First-principles data

Calculations on antipolar orthorhombic (Pbca) ZrO2 with Ca on 3.12% of the cation sites and Ta on 6.25% of the cation sites (stress-free, one quasi-random Zr29Ta2CaO64 cell) with HSE06 on r2SCAN+rVV10 geometries (remark: not checked against measurements) yield a calculated band gap (counting any defect levels) of 5.20 eV.
With HSE06 on r2SCAN+rVV10 geometries, we obtain for polar orthorhombic Hf0.5Zr0.5O2 (space group Pca2_1) with 12.5% of the cations replaced by Nb and 6.25% of the anions replaced by N (stress-free, one quasi-random Hf14Zr14Nb4O60N4 cell, uniform polarization reversal with the polar and spacer layers swapping roles) (remark: another path to the same state is lower) a calculated band gap (at the transition state) of 3.98 eV.
With DD-PBE0 on r2SCAN+rVV10 geometries, we obtain for SrTiO3 (perovskite, 4 f.u.) with 1 Zn-for-Ti and 2 Nb-for-Ti substitutions (lowest arrangement found, stress-free, space group P1) (remark: not checked against measurements) a calculated band gap of 3.30 eV.
With HSE06 on r2SCAN+rVV10 geometries, we obtain for La-doped monoclinic HfO2 (P21/c) with La on 6.25% of cation sites and charge-compensating vacancies on 1.56% of O sites (clamped to the polar phase's (001) plane at +1% biaxial strain, in its own lowest orientation, one quasi-random Hf30La2O63 cell) (remark: not checked against measurements) a calculated band gap (counting any defect levels) of 5.18 eV.
With hybrid DFT (HSE06), we obtain for P42/nmc tetragonal Hf0.75Zr0.25O2, La on 6.25% of cation sites, compensating O vacancies on 1.56% of O sites (stress-free, one quasi-random Hf23Zr7La2O63 cell) (remark: not checked against measurements; the tetragonal cell is distorted, and is tetragonal only on average) a calculated band gap (counting any defect levels) of 5.63 eV.
Calculations on germanium-doped tetragonal-phase ZrO2 (P42/nmc), doping level 18.8% of cation sites (stress-free, one quasi-random Zr26Ge6O64 cell) with HSE06 on r2SCAN+rVV10 geometries (remark: not checked against measurements) yield a calculated band gap (counting any defect levels) of 5.10 eV.
With HSE06 on r2SCAN+rVV10 geometries, we obtain for wurtzite AlN doped with Sc (41.7% of all cation sites), with the dopants restricted to alternating c-planes (stress-free, Al28Sc20N48 cell) (remark: this method missed its lab check) a calculated band gap (counting any defect levels) of 4.58 eV.
Calculations on polar orthorhombic (Pca21) Hf0.5Zr0.5O2 with Al on 6.25% of the cation sites, compensating vacancies on 1.56% of the O sites and uncompensated vacancies on 1.56% of the O sites (stress-free, one quasi-random Hf15Zr15Al2O62 cell) with HSE06 on r2SCAN+rVV10 geometries (remark: not checked against measurements) yield a calculated band gap (counting any defect levels) of 2.14 eV.